Calculated properties

Ba2O3Sr (Immm) was studied in MACE-MPA-0+D3(BJ) (machine-learned potential), where its frequency of the lowest Γ-point optical mode (negative values denote imaginary frequencies) equals 71.69 cm^-1.

Within PBEsol, Ca3Cd2O6Sr (C2) is found to have an average electron effective mass of 0.31 m0.

Within HSE06, LaSe2 (C2/m) is found to have a theoretical minimum direct band gap of 2.479 eV.

Within PBEsol, K2HgBr4 (C2/m) is found to have an average high-frequency dielectric constant of 3.746 and a long-wavelength index of refraction (isotropic average) of 1.935.

Within PBEsol, YTiPO (P4/nmm) is found to have an elastic stiffness constant C33 of 143.2 GPa, an elastic stiffness constant C44 of 37.77 GPa, a Poisson's ratio (Hill) of 0.294, a polycrystalline longitudinal elastic wave velocity v_l of 5.859 km s⁻¹, a transverse acoustic velocity v_T in polycrystalline form of 3.162 km s⁻¹ and a Debye temperature from elastic wave velocities of 415.5 K.

Ag3NbS2SeTe (Cm) was studied in r²SCAN, where its cell volume per atom equals 29.3 A^3/atom.

CGaNSi (P3m1) was studied in PBEsol+D3(BJ), where its theoretical bandgap energy equals 2.84 eV.

Ag2GeHgS4 (I-4) was studied in r²SCAN (remark: without LO-TO splitting), where its ω_max(Γ) equals 361 cm^-1.

Pt4Ru2Sc5Zr (I4/mmm) was studied in rev-vdW-DF2 (remark: doubtful: it includes the strain energy of another functional's geometry), where its mixing energy relative to Sc3RuPt2 and Zr3RuPt2 in the P4/mmm structure equals 20.69 meV atom⁻¹.

CdMgTe6Zn4 (P3m1) was studied in PBEsol, where its ΔE_f equals -0.44 eV per atom.

Cu2HgO3 (R-3m) was studied in HSE06 (remark: doubtful: the run may have ended in a false, metastable or unconverged electronic or spin state), where its ΔE_f equals -0.10 eV per atom.

HLiO3Pr2 (Immm) was studied in PBEsol, where its ΔE_f equals -2.59 eV per atom.